crystal & space group & case & functional & remark & result \\
\hline
Pca2₁ HfO₂ with 6.25% Lu on cation sites, compensated by vacancies on 1.56% of O sites & - & (111) film under +2% biaxial strain, one quasirandom Hf₃₀Lu₂O₆₃ supercell, lowest of the unconstrained polarization-reversal paths found, 32 f.u. reversed & DFT (LDA) & not checked against measurements; the path passes a structure below both polar states & switching barrier 25.6 meV per formula unit \\
amorphous In-Ga-Zn oxide (In:Ga:Zn = 4:1:1) & - & O atom (neighbours In at 2.02 Å (which has 5 O), In at 2.03 Å (6 O), Zn at 2.09 Å (5 O); 3.99 Å from the defect) at an O vacancy (charge +2; the missing O was bonded to 4 In; nearest metals In at 2.0 Å, In at 2.6 Å, In at 2.6 Å, In at 2.7 Å and In at 3.6 Å) & DFT-r2SCAN & such values missed their lab check; a learned potential made the glass; includes a lasting rearrangement of the glass; the sign means little, as η is near 1 & quadrupole coupling C_Q of ¹⁷O -3.78 MHz; field-gradient asymmetry η 0.98 \\
wurtzite GaN & P63mc & Be on Ga's site next to interstitial H, in its lowest form at each charge & DFT-HSE06 & not checked against measurements & lowest principal value of the elastic dipole (positive if it expands the crystal) (charge 0) -5.8 eV; middle principal value of the elastic dipole (positive if it expands the crystal) (charge 0) -5.8 eV; highest principal value of the elastic dipole (positive if it expands the crystal) (charge 0) 4.8 eV \\
(101) surface of α-cristobalite SiO₂ with NH₂ at a coverage of 4.9 nm⁻² & - & O atom (bonded to N of the surface) of reacted O3 (split into H2NO (with NH2 from the slab, with no bond to the surface) and O2 (on Si)), at a coverage of 0.61/nm² & HSE06 ΔSCF on r2SCAN+rVV10 geometries & its lab check passed, but had no case like this; one of several forms of this termination; the surface is metastable, as it has a lower form; other products may be lower; less sure, as electrons probably drifted into a level that the hole pulls down & core-level O 1s binding energy (from the vacuum level of the adsorbate-free surface, calibrated to one measured line) 538.01 eV; core-level O 1s binding-energy shift (relative to the substrate's own line) 1.71 eV \\